Computed values

When the Mo-Si pair (Mo_In–Si_In) in bixbyite In₂O₃ (space group Ia3̄, no. 206) (charge +2, spin 1, on the In site with 6 O at a mean 2.19 Å and the In site with 6 O at a mean 2.19 Å, about C1 symmetry, nucleus: In with 6 O at 2.11 to 2.35 Å, 3.42 Å from the atom with the most spin) is calculated with r2SCAN on HSE06 geometries (remark: the isotropic part lacks core polarization), the ¹¹⁵In isotropic hyperfine constant is 101 MHz and the anisotropic ¹¹⁵In hyperfine interaction constant b (A∥ = a + 2b) is 1.67 MHz.